First-principles data

Task: estimate the PET-OMat-S+D3(BJ) (machine-learned potential) result for MgZnSe2 (magnesium zinc selenide) (R-3m).
Answer: energy relative to the R3m structure 89.10 meV/atom

Q: What does PW91+U give for 6H-SZn (initial space group P63mc) (remark: doubtful: it includes the strain energy of another functional's geometry)?
A: The energy relative to the R3m structure is -0.30 meV/atom.

Task: estimate the GFN1-xTB (tight binding) result for 6H-SiC (P63mc) (started as P63mc (form 2)).
Answer: energy relative to the R3m structure 2.02 meV/atom

Q: What does PBE+D3(BJ) give for MgZnO2 (magnesium zinc oxide) (P3m1)?
A: The energy relative to the R3m structure is -27.41 meV/atom.